Computed values

Crystal & Space group & System & Functional & d$_{NN}$(Sr–P) at q = +1 [angstrom] & Sr off-site displacement, q = +1 [angstrom] & d$_{NN}$(Sr–P) at q = 0 [angstrom] & Sr off-site displacement, q = 0 [angstrom] & d$_{NN}$(Sr–P) at q = -1 [angstrom] & Sr off-site displacement, q = -1 [angstrom] \\
\hline
zinc-blende InP & F-43m & Sr on In's site & HSE06 & 2.88 & 1.04 & 2.79 & 0.79 & 2.77 & 0.17 \\